Calculated properties

Q: What does r²SCAN with spin-orbit coupling give for tetragonal ordered HgSn₀.₅Si₀.₅P₂ in I4̄?
A: The overall single-axis fraction of the VBM spin texture (r2SCAN) is 50 %, the spin splitting at the bottom of the conduction band with the r2SCAN meta-GGA is 0.000 meV, the CBM k-linear spin-splitting strength (r2SCAN+SOC) is 0.12 eV Å, the relative weight of the Rashba component in the r2SCAN conduction-band-edge spin texture is 0.00 %, the fraction of the CBM spin texture along a single axis (r2SCAN) is 50 % and the overall single-axis fraction of the CBM spin texture (r2SCAN) is 50 %.